Calculated properties

PBEsol run on Co7Sn (Fm-3m) finished: ΔHf = 0.1 eV per atom
WC run on Ca2GeSe4 (P21/m, No. 11) (remark: doubtful: it includes the strain energy of another functional's geometry) finished: ΔHf = -1.2 eV per atom
BEEF-vdW run on MnFe2Ge3 (Cmmm, No. 65) finished: ΔHf = -0.1 eV per atom
MS2 run on spinel Co3Se4 (remark: doubtful: it includes the strain energy of another functional's geometry) finished: ΔHf = -0.4 eV per atom; vs experiment: Co0.75Se (alloy, γ): formation enthalpy = -0.423 eV/atom (873 K result recalculated to 298 K with estimated heat capacity, isopiestic vapour pressure)